Simulation summary

TiAu2Zn2 [Cmcm], (110) surface, 8.2 Å film | r²SCAN | surface energy per unit area 1.41 J m-2
ordered LiAlSe0.5Te1.5 [C2] | PBEsol | average distance from Al to its 4 nearest neighbors 2.567 Å
Sc2Pd3Sn2 [R3m], neutral Pd vacancy (14-fold site), 28-atom cell, from the pure elements | PET-OMat-S (machine-learned potential) | E$_{f}$ 1.06 eV
Mg2CdZn3S6 [P31m] | LDA (remark: doubtful: it includes the strain energy of another functional's geometry) | energy relative to the composition-weighted average of MgZnS$_{2}$ and CdZnS$_{2}$ in their P3m1 forms -1.781 meV atom⁻¹